Computed values

DFT-HSE06 predicts that Cd4ZnS3Te2 in Cm has a theoretical smallest direct gap of 1.489 eV.
DFT-r2SCAN gives B19 PtV in No. 51 (uniaxial strain ∥ [100]: +1.2%) (remark: doubtful: the average over energy may be far from the value at the Fermi level itself, and can even change the other way) an electronic density of states near the Fermi level (within about 0.2 eV) of 0.976 states/eV per atom.
DFT-r2SCAN gives In₃Au₃Ag₃Cu in No. 156 (constrained to the CuNi₃Au₃In₃ lattice) an electronic density of states near the Fermi level (within about 0.2 eV) of 0.301 states/eV per atom.
HISS gives Ti₆C in No. 162 a K0 of 154 GPa.
DFT-HSE06 gives Ag₃NiIr₂ in No. 12 a theoretical band gap of 0.0 eV.
optB86b-vdW+U gives cubic double perovskite strontium chromium rhenium oxide (remark: doubtful) an electronic density of states near the Fermi level (within about 0.2 eV) of 0.265 states/eV per atom, a spin polarization near the Fermi level of -100 % and a maximum site-projected spin moment of 2.662 μ_B.
PET-OMat-S (machine-learned potential) predicts that Cu₃NiCa₄ in No. 25 has a formation energy from the elements of -0.1 eV per atom.
PET-OMat-S (machine-learned potential) gives SnBa in No. 194 a formation energy from the elements of -0.5 eV per atom.
SCAN gives CuBSeS in No. 81 (remark: doubtful: it includes the strain energy of another functional's geometry) a formation energy from the elements of -0.3 eV per atom.
DFT-PBEsol predicts that Fe₃Si₂ in No. 166 has a formation energy from the elements of -0.4 eV per atom.
TM predicts that MnBBiO in No. 26 has a theoretical band gap of 0.0 eV.
r2SCAN+D3(BJ) predicts that HfSeS in No. 164 has an atomic volume of 24 Å³ per atom.